Computed values

GGA-PBEsol predicts that ordered Cd0.6Zn0.4S0.6Se0.4 in Cm, monoclinic has a shortest center-to-vertex distance in the Se coordination polyhedron of 2.433 Å and a longest Se–neighbour distance in the first coordination sphere of 2.627 Å.